First-principles data

compound	space group	case	method	remark	result
KTlO	C2/m	-	GW (G0W0 from HSE06)	-	calculated smallest direct gap 2.978 eV
Mg3PbH2	Cmcm	-	r2SCAN+SOC	-	formation energy -0.17 eV per atom
Hf2N2O	C2/m	+2% (001) biaxial strain, out-of-plane dimension fixed	r²SCAN	-	electron effective mass 1.24 electron masses
LaTiNO2	I212121	+1% equibiaxial strain in (001)	r²SCAN	-	energy relative to the unstrained cell 2.822 meV/atom; mean in-plane stress, positive in tension 3.915 GPa
cubic Laves phase ScCo2	-	-	PBEsol	-	bulk modulus 92 GPa
TiRhP	Pnma	on the lattice of ZrRhP	PBEsol	-	calculated band gap 0.00 eV
MnFe3PdCo5	Pmm2	-	LDA	doubtful	calculated band gap 0.00 eV
V3TeSe	Cmcm	-	rev-vdW-DF2	-	volume 18.1 Å³ per atom
In6WO12	R-3	+1.5% biaxial strain in the (11-20) plane, other dimensions held	CAM-B3LYP	-	calculated smallest direct gap 6.611 eV
La2Ag3Al4Ge	P-4m2	-	HSE06	-	density of states within about 0.2 eV of the Fermi level 0.328 states/eV per atom
Fe3C	R-3c	spins 120° order	AM05	-	density of states within about 0.2 eV of the Fermi level 1.178 states/eV per atom; largest spin moment on one atom 1.307 μB; energy relative to the parallel start 85.64 meV per Fe atom
InGa3BP5	R3m	-2.25% equibiaxial strain in (11-20)	PBEsol	-	energy relative to the unstrained cell 11.72 meV/atom; mean in-plane stress, positive in tension -4.337 GPa
Mg3Zn3SeTe5	P3m1	-	PET-MAD-S 1.6 (machine-learned potential)	-	elastic constant C44 13.66 GPa; Poisson's ratio (Hill average) 0.311; longitudinal speed of sound in a polycrystal 3.755 km/s; transverse speed of sound in a polycrystal 1.966 km/s; elastic Debye temperature 210.6 K
MoWCoNi2Si4	C2	under an applied pressure of 4 GPa	r²SCAN	-	density of states within about 0.4 eV of the Fermi level 0.445 states/eV per atom
La4Ni3PtO10	P-1	-3% biaxial strain in the (001) plane	HSE06	-	lattice constant a 5.415 Å; lattice constant b 5.445 Å; lattice constant c 7.861 Å; density 7.862 g/cm³; mean distance to the nearest neighbour 2.035 Å; shortest distance from Ni to its first shell of neighbours 1.828 Å
V2S5	P21/m	under uniaxial strain of +0.5% in the [010] direction	r2SCAN+D3(BJ)	-	volume 20.0 Å³ per atom